YZrF₇ [P2₁, monoclinic] by DFT (r2SCAN) -> G-modulus 32 GPa, modulus of elasticity in tension 79 GPa
Sn₃SbTe₂ [Pnma, orthorhombic] by r2SCAN+rVV10 -> G-modulus 25 GPa, modulus of elasticity in tension 64 GPa
PrTiN2 [R-3m] by DFT (r2SCAN) -> G-modulus 119.1 GPa, modulus of elasticity in tension 298 GPa
Mg₂InSbO₆ [R3, rhombohedral] by DFT (r2SCAN) -> G-modulus 88 GPa, modulus of elasticity in tension 224 GPa
MnAs₂O₆ [P3̄1m, trigonal] by r2SCAN+U -> G-modulus 76 GPa, modulus of elasticity in tension 196 GPa
Co₂Ni₅ [C2/m, monoclinic] by DFT (r2SCAN) -> G-modulus 95 GPa, modulus of elasticity in tension 249 GPa
FeGaAl [Pmmm] by DFT (r2SCAN) -> G-modulus 72 GPa, modulus of elasticity in tension 177 GPa
Y4Cd3In [R-3m] by DFT (r2SCAN) -> G-modulus 33 GPa, modulus of elasticity in tension 84 GPa
Mn₂Ge [P6₃/mmc, hexagonal] by DFT (r2SCAN) -> G-modulus 45 GPa, modulus of elasticity in tension 115 GPa
cubic RuO₄ by r2SCAN+rVV10 -> G-modulus 12 GPa, modulus of elasticity in tension 29 GPa
fcc NbH₂ by DFT (r2SCAN) -> G-modulus 83 GPa, modulus of elasticity in tension 216 GPa
YCoSn [Pnma, orthorhombic] by DFT (r2SCAN) -> G-modulus 51 GPa, modulus of elasticity in tension 125 GPa
Zr₄InC₃ [P6₃/mmc, hexagonal] by DFT (r2SCAN) -> G-modulus 115 GPa, modulus of elasticity in tension 278 GPa
V6CoNi [Pm-3] by DFT (r2SCAN) -> G-modulus 110 GPa, modulus of elasticity in tension 283 GPa
Cu₂CdSiTeS₃ [Cm, monoclinic] by DFT (r2SCAN) -> G-modulus 28 GPa, modulus of elasticity in tension 74 GPa
Sb₂AsSe₂ [C2/m, monoclinic] by r2SCAN+rVV10 -> G-modulus 19 GPa, modulus of elasticity in tension 49 GPa
Co2ZnSi [P4/mmm] by DFT (r2SCAN) -> G-modulus 107 GPa, modulus of elasticity in tension 273 GPa
ordered Mg₀.₅Cd₀.₅Se [P4̄m2, tetragonal] by r2SCAN+rVV10 -> G-modulus 16 GPa, modulus of elasticity in tension 43 GPa
ZrFe₃ [P6₃/mmc, hexagonal] by DFT (r2SCAN) -> G-modulus 84 GPa, modulus of elasticity in tension 211 GPa
Ba₂Sb₂O₇ [Imma, orthorhombic] by DFT (r2SCAN) -> G-modulus 76 GPa, modulus of elasticity in tension 193 GPa
FeCd [P6/mmm, hexagonal] by DFT (r2SCAN) -> G-modulus 30 GPa, modulus of elasticity in tension 81 GPa
ErCoIn₅ [P4/mmm, tetragonal] by DFT (r2SCAN) -> G-modulus 41 GPa, modulus of elasticity in tension 104 GPa
Sc₂Se₃ [Fddd, orthorhombic] by r2SCAN+rVV10 -> G-modulus 37 GPa, modulus of elasticity in tension 91 GPa
Ca₂HgSb [Amm2, orthorhombic] by r2SCAN+rVV10 -> G-modulus 28.1 GPa, modulus of elasticity in tension 70 GPa
Ba2AsCl [R-3m] by r2SCAN+rVV10 -> G-modulus 18 GPa, modulus of elasticity in tension 44 GPa
MgHfO₃ [R3c, rhombohedral] by DFT (r2SCAN) -> G-modulus 98 GPa, modulus of elasticity in tension 247 GPa
Si₂BP [I2₁2₁2₁, orthorhombic] by DFT (r2SCAN) -> G-modulus 102 GPa, modulus of elasticity in tension 240 GPa
SrMg₂As₂ [P3̄m1, trigonal] by DFT (r2SCAN) -> G-modulus 40 GPa, modulus of elasticity in tension 95 GPa
Li3BN2 [I41/amd] by DFT (r2SCAN) -> G-modulus 45 GPa, modulus of elasticity in tension 113 GPa
GaVO₄ [Cmcm, orthorhombic], without spin polarization by DFT (r2SCAN) -> G-modulus 63.6 GPa, modulus of elasticity in tension 160 GPa
Sn₅W₈O₂₂ [P6₃/m, hexagonal] by r2SCAN+U -> G-modulus 41 GPa, modulus of elasticity in tension 104 GPa
Th2Pt4P3 [I-4m2] by DFT (r2SCAN) -> G-modulus 37 GPa, modulus of elasticity in tension 104 GPa